DFT results

* (10-11)-oriented Al4Co2Rh surface (space group R-3m, No. 166), 10.4 Å film: HSE12 magnetic moment 0.38 μB/atom